We ran ωB97M-V//r²SCAN+rVV10 on the reaction O-H* + Ru(dmbd)(CO)3 → O-Ru(CO)3(dmbd·H)* (Ru(dmbd)(CO)3 = tricarbonyl(2,3-dimethylbutadiene)ruthenium) at a full inhibitor layer of bis(dimethylamino)dimethylsilane (bound by SiMe2(NMe2)2 + H* → SiC4H12N* + C2H7N; 2.1 per nm²) on a-SiO2 with a surface OH coverage of 4.1 per nm² (in-plane cell area 1.45 nm²) (remark: not checked against measurements; one patch of a glass that a learned potential made; the slab has a lower form) and found that its transition-state energy (relative to the separated reactants) is 1.91 eV, its activation barrier (from the adsorbed state) is 2.72 eV and its reaction energy (from the separated reactants to the adsorbed products) is 0.33 eV.